First-principles data

Task: estimate the PBEsol result for a neutral Cu interstitial in In5N2PAs2 (Cm) (30-atom cell).
Answer: greatest distance moved by any host atom 0.759 angstrom

Q: What does PET-OMat-S (machine-learned potential) give for AuAg₂Sn₂ (I4mm)?
A: The average volume per atom is 21.7 Å³ per atom.

Q: What does PBEsol+DMFT give for Co₂Pd₂Ni₅ (C2/m)?
A: The largest lasting magnetic moment of any d shell in the paramagnetic regime is 1.558 Bohr magnetons, the maximum instantaneous local moment of a d shell is 1.862 Bohr magnetons and the quasiparticle mass enhancement factor m*/mb is 3.498.

Q: What does GAM give for the neutral oxygen vacancy (2-fold site) in LiAlSi₂O₆ (C222) (40-atom cell, from the pure elements) (remark: doubtful: it includes the strain energy of another functional's geometry)?
A: The ΔEf is 5.46 eV.

Q: What does r2SCAN give for MgZr4Zn (P4/mmm) (remark: doubtful: it relaxed to a cell whose proportions differ from the given one's by over 8%)?
A: The formation energy from the elements is -0.10 eV per atom.

Task: estimate the r2SCAN result for the (001) face of MgTi₄N₅ (Immm) (7.5 Å film).
Answer: surface energy σ 3.24 J/m^2

Task: estimate the HSE06+D3(BJ) result for a neutral Hf interstitial in Hf4ZrS9Se (P3m1) (60-atom cell) (remark: doubtful).
Answer: total spin magnetic moment of the cell 0.500 Bohr magnetons and largest single-site spin moment (m_max) 0.042 Bohr magnetons

Task: estimate the PBEsol result for a nitrogen atom occupying an oxygen lattice site (site 4 of 5) in BaSrTa₂O₇ (Immm) (1 in 28).
Answer: substitutional energy 5.05 eV

Task: estimate the PBEsol result for Sn₇Ge₂Si₅ (Imm2) (remark: doubtful: it relaxed to a cell whose proportions differ from the given one's by over 8%).
Answer: mean density of states in a window of roughly ±0.4 eV centred on EF 0.147 states/eV per atom

Q: What does PBEsol give for Sc₅Ru (P1̄)?
A: The bulk elastic modulus is 68 GPa.

Task: estimate the r2SCAN result for the (001) surface of In (P4132) (8.1 Å film).
Answer: mean distance to the closest neighbouring atom 3.148 angstrom, slab thickness between the outermost nuclei 6.990 angstrom and minimum atomic pair distance r_min 3.112 angstrom

Q: What does vdW-DF2 give for Cd substituting for In (site 3 of 3) in AgIn5 (P4/mmm) (1 in 20)?
A: The mean density of states in a window of roughly ±0.4 eV centred on EF is 0.444 states/eV per atom.

Task: estimate the MACE-MPA-0 (machine-learned potential) result for TaNb3Co8 (Imm2).
Answer: average volume per atom 12.8 Å³ per atom

Task: estimate the vdW-DF-C09 result for a neutral tellurium-on-selenium antisite defect (next to 3 Mo) in a sheet of WMo₂Se₃Te₃ (27-atom cell) (remark: doubtful).
Answer: ionization potential 5.02 eV

Q: What does DD-r2SCANH give for In₃GaAl₄N₈ (Pm)?
A: The theoretical width of the largest electronic gap close to EF is 3.094 eV and the theoretical highest occupied to lowest unoccupied eigenvalue gap is 3.094 eV.

Q: What does PBEsol give for YAuCuSi₂ (I4̄m2)?
A: The elastic tensor component C33 is 234.2 GPa, the elastic tensor component C44 is 83.86 GPa, the Poisson's ratio νH in the Hill approximation is 0.278, the longitudinal acoustic velocity (polycrystalline average) is 5.225 km s⁻¹, the polycrystalline transverse sound velocity is 2.896 km s⁻¹ and the elastic Debye temperature θD is 376.7 K.

Task: estimate the HSE06 result for AgRh₃Pt₅ (Fmm2).
Answer: formation energy from the elements 0.06 eV per atom

Task: estimate the PBEsol result for CsPSSe₂ (Immm).
Answer: formation energy from the elements -0.60 eV per atom

Task: estimate the MACE-MPA-0 (machine-learned potential) result for Ti₅IrGa₂ (I4/mmm) (remark: without LO-TO splitting).
Answer: highest phonon wavenumber at q = 0 (without LO–TO splitting) 236 cm⁻¹

Task: estimate the r2SCAN+rVV10 result for a neutral Hf vacancy (site 3 of 4) in Hf4SnSe9Te (Cm) (30-atom cell, from the pure elements) (remark: doubtful: it includes the strain energy of another functional's geometry).
Answer: ΔEf 6.63 eV

Q: What does r2SCAN give for Pb substituting for Pt in Pt2Si3 (P63/mmc) (1 in 12)?
A: The substitutional energy is 4.25 eV.

Q: What does LDA give for the neutral zirconium vacancy (site 3 of 8) in Zr₈C₃N₅ (Cm) (48-atom cell, from the pure elements) (remark: doubtful: it includes the strain energy of another functional's geometry)?
A: The ΔEf is 6.29 eV.

Task: estimate the HSE06 result for the (112̄0) face of Hf₂NiCu₃Al₂ (P3m1) (4.1 Å film).
Answer: mean density of states in a window of roughly ±0.2 eV centred on EF 0.484 states/eV per atom

Task: estimate the HSE06 result for P substituting for C (site 6 of 6) in GeSi3C3Sn (P1) (1 in 12).
Answer: mean density of states in a window of roughly ±0.4 eV centred on EF 0.130 states/eV per atom